Calculated properties

Q: What does harmonic transition-state theory on r²SCAN+rVV10//rev-vdW-DF2 give for the reaction MoHF5* → MoF5* + H* on Mo(110) (remark: the same calculation in rev-vdW-DF2 missed its lab check on barriers; the saddle is mainly another motion than the bond's breaking)?
A: The log10 of the backward rate constant in site⁻¹ s⁻¹ at 300 °C and unit coverages is 0.3.